According to r2SCAN+rVV10, Lu2Sn2O7(110) on an AlInAs2(100) [zincblende (110)] substrate has a work of separation of 1.05 J/m², a shortest distance across of 1.74 Å and an interface dipole of -0.66 eV. At the HSE06 with r2SCAN's spin-orbit shift level, the WTe2/W0.5Mo0.5Te2 vdW heterojunction shows a computed lower sheet's gap of 1.286 eV and a computed upper sheet's gap of 1.139 eV.